{"formula": "IrPtAg₂Al₄", "sg": "P4mm", "xc": "HSE", "V/N [Å³/atom]": 15.2}
{"formula": "MnAl2GeO6", "sg": "R3", "xc": "MACE-MPA-0 (machine-learned potential)", "single-crystal elastic constant C44 [GPa]": 77.81, "Hill-averaged Poisson ratio": 0.302, "longitudinal wave velocity of the polycrystalline aggregate [km/s]": 8.300, "polycrystalline shear wave velocity [km/s]": 4.417, "Debye temperature from elastic constants [K]": 686.1}
{"formula": "Mo₂WRu₄Co", "sg": "C2/m", "case": "under an applied pressure of 2.5 GPa", "xc": "r²SCAN", "V/N [Å³/atom]": 13.9}
{"formula": "Ti₇Pb₄", "sg": "R3̄m", "xc": "GGA-PBEsol", "mean density of states in a window of roughly ±0.4 eV centred on EF [states/eV per atom]": 1.057}
{"formula": "Ga₄N₃P", "sg": "R3m", "xc": "PET-OMat-S (machine-learned potential)", "V/N [Å³/atom]": 13.7}
{"formula": "K₂Li₄SbAs", "sg": "Pmm2", "case": "under biaxial strain of +0.75% in the (001) plane", "xc": "MACE-MPA-0 (machine-learned potential)", "V/N [Å³/atom]": 26.0}
{"formula": "Cd₅Hg₃S₇Te", "sg": "Cm", "xc": "PET-OMat-S (machine-learned potential)", "bulk modulus [GPa]": 49}
{"formula": "ZrFeSb", "sg": "P6₃mc", "xc": "DFT-LDA", "mean density of states in a window of roughly ±0.2 eV centred on EF [states/eV per atom]": 0.779, "spin polarisation near the Fermi level [%]": -70.54, "maximum site-projected spin moment [μ_B]": 0.897, "E_MCA (positive: easy axis, negative: easy plane) [meV atom⁻¹]": -0.050, "magneto-crystalline anisotropy energy (MAE) per volume (positive values favour an easy axis) [MJ/m³]": -0.446, "orbital magnetic moment of the most magnetic element [μ_B]": 0.050}
{"formula": "Ag₂CuAl₅", "sg": "Cmmm", "case": "under biaxial strain of -0.75% in the (010) plane", "xc": "PET-MAD-S 1.6 (machine-learned potential)", "V/N [Å³/atom]": 15.4}
{"formula": "beta-diarsenic tritelluride", "case": "under biaxial strain of +0.75% in the (0001) plane", "xc": "rev-vdW-DF2", "total energy per atom referenced to zero strain [meV atom⁻¹]": 0.745, "average of the two in-plane principal stresses (tension taken as positive) [GPa]": 0.575}
{"formula": "NbMoSe₄", "sg": "Pm", "xc": "HSE06+D3(BJ)", "mean density of states in a window of roughly ±0.2 eV centred on EF [states/eV per atom]": 0.342}
{"formula": "Ti4Se7Te", "sg": "P3m1", "xc": "r²SCAN+D3(BJ)", "mean density of states in a window of roughly ±0.4 eV centred on EF [states/eV per atom]": 0.345}
{"formula": "TiBr₂I₂", "sg": "Cmmm", "case": "shear strain of +3.6% between the [001] and [100] directions", "xc": "vdW-DF2", "remark": "doubtful: the gap is so narrow that the bands may be inverted", "electron band mass [m0]": 0.52}
{"formula": "Ga₂SeTe₂", "sg": "Imm2", "case": "uniaxially strained by +2.25% along [100], zero transverse strain", "xc": "r²SCAN", "hole conductivity effective mass (directional harmonic mean) [m0]": 0.817, "total energy per atom referenced to zero strain [meV atom⁻¹]": 3.204, "uniaxial stress (tension positive) [GPa]": 1.542}
{"formula": "MnF₆", "sg": "R3̄", "xc": "GAM", "calculated bandgap [eV]": 0.00}
{"formula": "Cs₂KHTe₂O₈", "sg": "C2/m", "xc": "r²SCAN+D3(BJ)-ATM", "V/N [Å³/atom]": 19.6}
{"formula": "Ti₂CuAl", "sg": "Pmmm", "xc": "PET-OMat-S (machine-learned potential)", "formation energy per atom [eV per atom]": -0.23}
{"formula": "CoAg", "sg": "R3̄m", "case": "FM ordering", "xc": "HSE", "remark": "doubtful: it includes the strain energy of another functional's geometry", "formation energy per atom [eV per atom]": 0.31}
{"formula": "ZnInSiN₃", "sg": "Cc", "xc": "HSE", "average nearest-neighbor distance at the 4-coordinate Si site [Å]": 1.753}
{"formula": "NaLiPb₂S₃", "sg": "Cm", "xc": "HSE", "calculated direct gap Eg,dir [eV]": 2.008}
{"formula": "CaAu₂", "sg": "P6/mmm", "xc": "WC", "remark": "doubtful: it includes the strain energy of another functional's geometry", "formation energy per atom [eV per atom]": -0.68}
{"formula": "Pt₉LiAg₂", "sg": "P3̄m1", "case": "under biaxial strain of -1.6% in the (0001) plane", "xc": "SevenNet-0 (machine-learned potential)", "total energy per atom referenced to zero strain [meV atom⁻¹]": 6.636, "average of the two in-plane principal stresses (tension taken as positive) [GPa]": -4.470}
{"formula": "ordered Hg₀.₅Zn₀.₅O", "sg": "R3̄m", "case": "under biaxial strain of -2.4% in the (101̄0) plane", "xc": "r²SCAN", "remark": "doubtful: a label or description may not fit the structure that was computed", "electron band mass [m0]": 0.43}
{"formula": "Sc₂InGa₂N₅", "sg": "P1̄", "case": "ordering with P1̄ symmetry, 56% of pairs unlike", "xc": "B3LYP", "calculated bandgap [eV]": 3.39}
{"formula": "In₃CuO", "sg": "P4/mbm", "xc": "HSE", "remark": "doubtful: it includes the strain energy of another functional's geometry", "formation energy per atom [eV per atom]": -0.07}
{"formula": "CoPtAgCu", "sg": "Pmm2", "xc": "EAM (force field)", "bulk modulus [GPa]": 147}
{"formula": "PtHgF6", "sg": "R-3", "xc": "WC", "remark": "without LO-TO splitting", "highest-frequency Γ mode without LO–TO splitting [cm^-1]": 588}
{"formula": "InAl4As4Sb", "sg": "R3m", "case": "-1% biaxial strain in the (0001) plane", "xc": "SCAN", "hole conductivity effective mass (directional harmonic mean) [m0]": 0.255}
{"formula": "Li₂MnGeSe₄", "sg": "I4̄2m", "case": "↑↑ spin arrangement", "xc": "r²SCAN50", "calculated bandgap [eV]": 4.71}
{"formula": "Sr3Ca5Ni2S12", "sg": "R32", "case": "-2.4% biaxial strain in the (11-20) plane", "xc": "PET-OMAD-S (machine-learned potential)", "total energy per atom referenced to zero strain [meV atom⁻¹]": 7.382, "average of the two in-plane principal stresses (tension taken as positive) [GPa]": -2.426}
{"formula": "Ag₂Au₆BiSb", "sg": "C2", "xc": "GGA-PBEsol", "formation energy per atom [eV per atom]": 0.03}
{"formula": "WPdSi", "sg": "Pnma", "xc": "r²SCAN", "remark": "doubtful: it relaxed to a cell whose proportions differ from the given one's by over 8%", "mean density of states in a window of roughly ±0.4 eV centred on EF [states/eV per atom]": 0.469}